Computed values

Compound & Symmetry & Theory & Result \\
\hline
ZnMgSe2 & I-42d & r2SCAN+rVV10 & mean energy of the longitudinal polar phonons 36 meV; static permittivity behind the polarons 7.9 \\
LiCaN & P42/mmc & DFT (r2SCAN) & mean energy of the longitudinal polar phonons 60 meV \\